Computed values

Formula, Space group, Case, Theory, Lowest zone-center optical phonon frequency (negative if imaginary) [cm⁻¹]
Au4 Br1 Cl3, P4/mmm, -, SevenNet-0 (machine-learned potential), -125.0
cinnabar-type mercury telluride, -, using the CdTe cell parameters, LDA, 21.10
Ta1 Ti1, Cmmm, "ε_[100] = -2.4%, uniaxial", PBEsol, 31.24
C1 Rh3 Sc1, Pm-3m, using the ErRh₃C cell parameters, SevenNet-l3i5 (machine-learned potential), 86.95